Computed values

r2SCAN+D3(BJ) predicts that CH6BF4N3 (#160) (at 3 gigapascals) has an electron effective mass m* of 2.12 m0.

PBEsol predicts that AgCNS (C2/c) has an electron effective mass m* of 0.55 m0.

HLE16 gives C4H5N3O5 (#2) (remark: doubtful) an electron effective mass m* of 8.62 m0.

rVV10 gives C12H12N2Te2 (#2) (at 1.5 gigapascals) an electron effective mass m* of 0.82 m0.

r2SCAN predicts that B5PAs4 (R3m) has an electron effective mass m* of 0.30 m0.

mTASK predicts that SnF4 (C2/c) (at 2 GPa) has an electron effective mass m* of 0.63 m0.

HSE06 gives B2 Ga1 Lu1 O6 (#148) an electron effective mass m* of 0.57 m0.

SCAN predicts that Mg2P2O7 (P21/c) has an electron effective mass m* of 0.46 m0.